First-principles data

Q: What does DFT-HSE06 give for a 2D sheet of ordered GaTe0.5Se0.5 (biaxially strained in plane by +1%)?
A: The calculated band-gap energy is 2.08 eV.